Simulation summary

Bi2O2Te (space group I4/mmm), -0.8% biaxial strain in the (001) plane; MACE-MPA-0 (machine-learned potential); energy relative to the unstrained cell: 1.321 meV/atom; mean in-plane stress, positive in tension: -1.298 GPa
HfZrN<sub>2</sub>O (space group I4mm), under 9 GPa pressure; PET-OMat-S+D3(BJ) (machine-learned potential); volume: 17 Å³ per atom